Simulation summary

Crystal  Symmetry  Case  Functional  Remark  Result
H-Ge(110) surface with each top Ge atom singly terminated  -  etch step (*Ge)(*GeH)GeF2 → the surface without it + GeF2(g) (GeF2 leaving; once the site has reacted with 1 HF), cell area 1.36 nm²  RPBE//r2SCAN+rVV10  r2SCAN+rVV10 missed its lab check on desorption  energy change on reaction to the separated products -0.11 eV; energy required to desorb the volatile reaction product -0.22 eV
CuAu-ordered GaAlAs2  P-4m2  P on Al's site, an ordered alloy  DD-RSH-CAM  -  free-to-bound emission linewidth at 300 K (electron capture in charge state +2) 0.25 eV
a-InGaZnO (In:Ga:Zn = 2:3:1)  -  O atom (bonded to 1 In and 2 Ga; 2.82 Å from the defect) at an O vacancy (charge +2; the missing O was bonded to 2 In and 2 Ga; nearest metals Ga at 2.1 Å, In at 2.3 Å, Ga at 2.4 Å, In at 2.7 Å and Ga at 3.3 Å)  r2SCAN meta-GGA  not checked against measurements; a learned potential made the glass; without the cell's charged background, about 0.2 eV higher per unit of positive charge; with the core hole its sign may differ  ΔEB(O 1s, initial state) with respect to the pristine-film O average -0.26 eV; ΔEB(O 1s, initial state) with respect to the same site in the defect-free cell 0.38 eV
periclase (MgO)  -  Cr incorporated on the Mg sublattice, charge +2, spin 1, about C2h symmetry, nucleus: Cr with 6 O at 1.92 to 1.99 Å, part of the defect and with the most spin  PBEsol on HSE06 geometries  not checked against measurements  ⁵³Cr quadrupole coupling constant 28.2 MHz
the aqueous cleavage of the Si-O bond of Si(OH)F2-OSiH3 (a cluster model of SiO2) by water  -  4 further explicit waters, in pure water, associative path  DLPNO-CCSD(T)/CBS//B3LYP-D4 plus ωB97M-V/SMD solvation  this method missed its lab check; in ωB97M-V/SMD it lies below a neighboring minimum, so is no barrier from that side  ΔG(TS4) vs. separated reactants (Si–O cleavage, 25 °C) 48.1 kJ/mol
a bilayer of WSSe (Se-W-S from the bottom) on WSSe (S-W-Se from the bottom) midway between AbA BcB and AbA CaC stacking  -  at -2% biaxial strain, sites lettered from the bottom, anions in capitals  r2SCAN+rVV10  not checked against measurements  ΔE relative to AbA BcB stacking 11.61 meV per unit cell; interlayer separation measured between the facing planes of atoms 3.454 Å
gaseous NbFCl2  -  name: dichlorofluoroniobium  binary-encounter-Bethe (BEB) theory on G0W0 levels//ωB97X-D3(BJ)  not checked against measurements  k_ion (Maxwellian electrons, kBT = 2 eV) 3.7e-16 m³/s; k_ion (Maxwellian electrons, kBT = 3 eV) 2.9e-15 m³/s; k_ion (Maxwellian electrons, kBT = 5 eV) 1.8e-14 m³/s; k_ion (Maxwellian electrons, kBT = 10 eV) 9.2e-14 m³/s
α-quartz SiO2  P3221  Al on Si's site next to As on Si's site, net spin 1 μB at charge -1 and 0 μB at charge -2  r2SCAN + one-dimensional multiphonon theory with HSE06 coupling  one charge is never the lowest (negative U); the pair isn't bound at some charges; the repulsion is overstated; such values missed their lab check badly, and real capture can be far faster  direct nonradiative multiphonon electron capture cross section at T = 300 K, initial charge state -1 7.7e-19 cm²
HfSiO4  I41/amd  B-Si pair (B_Si–Si_Hf), charge -1, Cs symmetry, local vibrational mode: the 3rd highest of 3, in a phonon gap  r2SCAN meta-GGA  -  fraction of the mode's kinetic energy localized on the defect's B atom 0.28; modal KE fraction (O neighbour, 1.53 Å from defect B) 0.24; mode kinetic energy fraction on O at 1.45 Å from the defect B atom (higher value of 2 such neighbors) 0.07; kinetic energy distribution (KED) fraction for the more weakly contributing of 2 O atoms located 1.45 Å from the defect B 0.07; kinetic energy fraction of the mode localized on a Si atom near the defect 0.06; modal KE fraction (O neighbour, 1.57 Å from defect B) 0.03
SiO2/Si(001) interface  -  Si dangling bond (backed by three Si, a centre of the Pb family) near the interface, 0.9 Å into the Si from interface 1, total charge 0, reaction: Si-Cl + H2O → Si-OH + HCl  RPBE  one path at one site in one model; not checked against measurements  E_rel of the initial state (ref. charge-neutral passivated site alone and free H2O) 0.50 eV; energy of the transition state with respect to a lone neutral passivated site and a free H2O molecule 2.11 eV
Cu2Al3  P-3m1  isolated 2 nm thick (0001) slab, 20 atomic layers, Al termination top and bottom, bulk-truncated d12(Al–Cu) = 0.95 Å  RPBE on rescaled r2SCAN geometries  not checked against measurements; run without spin, though it may be magnetic  E − E_bulk per atom at 0 K 0.096 eV per atom; (E − E_bulk)/A at 0 K (A the nominal surface area) 1.02 J/m²
amorphous oxide of In and Ga in the atomic ratio 1:2  -  O atom (bonded to 3 Ga; 2.59 Å from the defect) at interstitial H (charge -1; as H on metal; nearest metals Ga at 1.8 Å, In at 2.0 Å, In at 2.7 Å, Ga at 3.2 Å and In at 3.4 Å)  r2SCAN meta-GGA  not checked against measurements; a learned potential made the glass; usually not the lowest form at this charge; without the cell's charged background, about 0.2 eV higher per unit of positive charge; with the core hole its sign may differ  ΔEB(O 1s, initial state) with respect to the pristine-film O average 0.00 eV; ΔEB(O 1s, initial state) with respect to the same site in the defect-free cell -0.22 eV
CH3C(C)O adsorbed on Pt(111)  -  -  rev-vdW-DF2  -  shortest C-Pt distance (adsorbate C, surface Pt) 2.00 Å; max. C-C bond length (adsorbate) 1.51 Å; length of the C–H bond in the adsorbed state 1.10 Å; length of the C–O bond in the adsorbed state 1.22 Å
diffusion of the pair of substitutional Mg and a vacancy on Al sites along the Σ5 (310)[001] symmetric tilt grain boundary in θ-CuAl2  -  -  DFT (PBEsol)  not checked against measurements  energy of the defect at the boundary minus that of the same defect in bulk CuAl2 -0.76 eV
Ta  Im-3m  random distribution of W on the Ta sublattice, N_defects/N_sites = 6.0/100  DFT (PBEsol)  -  ρ 17.3 g/cm3; volume change relative to the perfect crystal with the same number of lattice sites (uncertainty at least 0.5 percentage points) -0.9 %
clean W(110)  -  C atom (bonded to 3 H and C; one of 3 alike) of intact adsorbed NEt3, surface coverage 0.88 nm⁻²  r2SCAN on r2SCAN+rVV10 geometries  the hole is probably overscreened in this small cell; a charge-transfer final state, so the main line may lie higher  atoms-in-molecules (AIM) charge on C with the core vacancy present and its charge counted -1.10 e; Bader electrons gained by the adsorbate upon core-hole creation (overestimates the charge transfer) 0.42